## SiO2(101) (α-cristobalite, single SiOH: 4.9 nm⁻²), C atom (bonded to 3 H and Al; C-Al 1.99 Å; one of 2 alike) of intact adsorbed AlMe3, coverage 0.61 per nm²
r2SCAN+rVV10 results
bond length C-H: 1.10 Å
height above the adsorbate-free surface's top heavy atom: 1.4 Å